Calculated properties

Crystal & Symmetry & System & Theory & Electron effective mass [m₀] \\
\hline
SnSiGeO$_{6}$ & P1 & +1.6% equibiaxial strain in (010) & PBEsol & 0.47 \\